{"formula": "AlH2Cp adsorbed on Al/Ru-terminated RuAl(110)", "xc": "detailed balance with unit sticking on rev-vdW-DF2", "remark": "this method missed its lab check on binding energies; an adsorbate's ring lies on the surface, and has nearly left its metal", "log10 of the desorption rate constant in s⁻¹ at 200 °C": -27.0, "log10 of the desorption rate constant in s⁻¹ at 300 °C": -19.1, "log10 of the desorption rate constant in s⁻¹ at 400 °C": -13.5}
{"formula": "Al(CH3CH(CH2)CH3)F2 adsorbate on Ni2Al3(10-11) with Al termination", "xc": "detailed balance with unit sticking on RPBE//rev-vdW-DF2", "remark": "the same calculation in rev-vdW-DF2 missed its lab check on binding energies", "log10 of the desorption rate constant in s⁻¹ at 200 °C": 1.2, "log10 of the desorption rate constant in s⁻¹ at 300 °C": 4.1, "log10 of the desorption rate constant in s⁻¹ at 400 °C": 6.1}
{"formula": "Al(CH3)F2 adsorbate on D0₂₃-type ZrAl3(110), Al termination", "xc": "detailed balance with unit sticking on optB88-vdW//rev-vdW-DF2", "remark": "the same calculation in rev-vdW-DF2 missed its lab check on binding energies", "log10 of the desorption rate constant in s⁻¹ at 200 °C": -3.2, "log10 of the desorption rate constant in s⁻¹ at 300 °C": 0.4, "log10 of the desorption rate constant in s⁻¹ at 400 °C": 2.9}
{"formula": "CH2NCCH on Al/Cu-terminated θ-CuAl2(101)", "xc": "detailed balance with unit sticking on optB88-vdW//rev-vdW-DF2", "remark": "the same calculation in rev-vdW-DF2 missed its lab check on binding energies", "log10 of the desorption rate constant in s⁻¹ at 200 °C": -8.6, "log10 of the desorption rate constant in s⁻¹ at 300 °C": -3.8, "log10 of the desorption rate constant in s⁻¹ at 400 °C": -0.5}